{"formula": "hexagonal In3Au3AgPd2", "sg": "P-62m", "xc": "r2SCAN", "reflectivity at 450 nm [%]": 53, "reflectivity at 550 nm [%]": 56, "reflectivity at 633 nm [%]": 74, "reflectivity at 650 nm [%]": 76}
{"formula": "orthorhombic PdNiB", "sg": "Fdd2", "xc": "r2SCAN", "reflectivity at 450 nm [%]": 47, "reflectivity at 550 nm [%]": 50, "reflectivity at 633 nm [%]": 54, "reflectivity at 650 nm [%]": 55}
{"formula": "orthorhombic Ga5Ag7Y", "sg": "Imm2", "xc": "r2SCAN", "reflectivity at 450 nm [%]": 65, "reflectivity at 550 nm [%]": 69, "reflectivity at 633 nm [%]": 72, "reflectivity at 650 nm [%]": 72}
{"formula": "Ba3Zn4In2", "sg": "C2/m", "xc": "r2SCAN", "reflectivity at 450 nm [%]": 46, "reflectivity at 550 nm [%]": 49, "reflectivity at 633 nm [%]": 58, "reflectivity at 650 nm [%]": 59}
{"formula": "Y4Ni2In5", "sg": "P2/m", "xc": "r2SCAN", "reflectivity at 450 nm [%]": 48, "reflectivity at 550 nm [%]": 52, "reflectivity at 633 nm [%]": 56, "reflectivity at 650 nm [%]": 57}
{"formula": "rhombohedral AlPd2Ba2", "sg": "R-3m", "xc": "r²SCAN+rVV10", "reflectivity at 450 nm [%]": 43, "reflectivity at 550 nm [%]": 40, "reflectivity at 633 nm [%]": 50, "reflectivity at 650 nm [%]": 53}
{"formula": "Ni4CdP3", "sg": "Imm2", "xc": "r2SCAN", "reflectivity at 450 nm [%]": 49, "reflectivity at 550 nm [%]": 54, "reflectivity at 633 nm [%]": 55, "reflectivity at 650 nm [%]": 56}
{"formula": "Sc2Ni2Pd", "sg": "P4/mbm", "xc": "r2SCAN", "reflectivity at 450 nm [%]": 51, "reflectivity at 550 nm [%]": 59, "reflectivity at 633 nm [%]": 62, "reflectivity at 650 nm [%]": 62}
{"formula": "Sc2MgAg2", "sg": "P4/mbm", "xc": "r2SCAN", "reflectivity at 450 nm [%]": 55, "reflectivity at 550 nm [%]": 58, "reflectivity at 633 nm [%]": 60, "reflectivity at 650 nm [%]": 60}
{"formula": "monoclinic Sn3AgCa", "sg": "Cm", "xc": "r2SCAN", "reflectivity at 450 nm [%]": 64, "reflectivity at 550 nm [%]": 57, "reflectivity at 633 nm [%]": 59, "reflectivity at 650 nm [%]": 60}
{"formula": "orthorhombic GaLaSb2", "sg": "C222_1", "xc": "r²SCAN+rVV10", "reflectivity at 450 nm [%]": 49, "reflectivity at 550 nm [%]": 48, "reflectivity at 633 nm [%]": 47, "reflectivity at 650 nm [%]": 48}
{"formula": "monoclinic ZnRhCa4", "sg": "C2/c", "xc": "r2SCAN", "reflectivity at 450 nm [%]": 53, "reflectivity at 550 nm [%]": 60, "reflectivity at 633 nm [%]": 65, "reflectivity at 650 nm [%]": 65}